Simulation summary

We ran DFT-LDA on PtB2 (R-3m) and found that its absorption length at 30.4 nm (TDDFT) is 15.0 nm, its absorption length at 58.4 nm (TDDFT) is 6.1 nm, its 30.4 nm reflectivity calculated with time-dependent DFT is 1.8 % and its 58.4 nm reflectivity calculated with time-dependent DFT is 26.6 %.

When Li2Se (P4/nmm) is calculated with DFT-LDA, the absorption length at 30.4 nm (TDDFT) is 447.6 nm, the absorption length at 58.4 nm (TDDFT) is 37.8 nm, the 30.4 nm reflectivity calculated with time-dependent DFT is 0.07 %, the 58.4 nm reflectivity calculated with time-dependent DFT is 2.8 % and the α⁻¹(30.4 nm)/α⁻¹(58.4 nm) is 11.8.

We ran DFT-LDA on V2BC (Cmcm) and found that its absorption length at 30.4 nm (TDDFT) is 15.8 nm, its absorption length at 58.4 nm (TDDFT) is 6.7 nm, its 30.4 nm reflectivity calculated with time-dependent DFT is 0.61 % and its 58.4 nm reflectivity calculated with time-dependent DFT is 27.6 %.

When lithium chloride (Pm-3n, #223) is calculated with r²SCAN, the absorption length at 30.4 nm (TDDFT) is 519.8 nm, the absorption length at 58.4 nm (TDDFT) is 23.5 nm, the 30.4 nm reflectivity calculated with time-dependent DFT is 0.11 %, the 58.4 nm reflectivity calculated with time-dependent DFT is 2.5 % and the α⁻¹(30.4 nm)/α⁻¹(58.4 nm) is 22.1.